* AlCr4GeC2(11-20) surface (space group P-6m2, #187), 4.3 Å film: HSE06 density of states within about 0.2 eV of the Fermi energy 0.235 states/eV per atom, spin polarization near the Fermi level 24.07 %, largest local magnetic moment (spin contribution) 2.949 Bohr magnetons
* Co2CuAl3 (space group P4/mmm), (101) surface, 13.4 Å film: HSE06 (remark: doubtful: the cells may be in different spin or electronic states, so their differences needn't come from the stated change) density of states within about 0.2 eV of the Fermi energy 0.274 states/eV per atom
* SnAuBa, film, in (11-20) orientation,, about 12 Å thick, with Pb for the outermost Sn: TM density of states within about 0.2 eV of the Fermi energy 0.599 states/eV per atom
* In2Ag8Mg(100) surface (space group C2/m, #12), 7.2 Å film: LDA (remark: doubtful) density of states within about 0.2 eV of the Fermi energy 0.316 states/eV per atom
* Ti4HfC2N3(110) surface (space group I4mm, #107), 4.3 Å film: HSE06 density of states within about 0.2 eV of the Fermi energy 0.260 states/eV per atom
* AlRu2Sc3 (space group P4/mmm, #123): rev-vdW-DF2 density of states within about 0.2 eV of the Fermi energy 0.515 states/eV per atom
* Tc2P3, film, in (100) orientation,, about 10 Å thick, with As for the outermost P: SCAN+rVV10 density of states within about 0.2 eV of the Fermi energy 0.565 states/eV per atom
* CuWTi, film, in (100) orientation,, about 8 Å thick (on the ordered crystal's own axes): r2SCAN density of states within about 0.2 eV of the Fermi energy 0.886 states/eV per atom
* TiV2C2, (11-20) film, about 7 Å thick (on the ordered crystal's own axes), with Mo for the outermost Ti: LDA density of states within about 0.2 eV of the Fermi energy 0.775 states/eV per atom, spin polarization near the Fermi level 3.88 %, largest local magnetic moment (spin contribution) 0.271 Bohr magnetons
* Ti6CuGa2 (space group P-62m), (10-10) surface, 12.6 Å film: vdW-DF3-opt2 density of states within about 0.2 eV of the Fermi energy 1.389 states/eV per atom
* GaAgSc2(110) surface (space group P4/mmm, #123), 11.7 Å film: r2SCAN density of states within about 0.2 eV of the Fermi energy 0.773 states/eV per atom
* NbLi2F6 (space group P-31m, #162): r2SCAN+rVV10 density of states within about 0.2 eV of the Fermi energy 1.480 states/eV per atom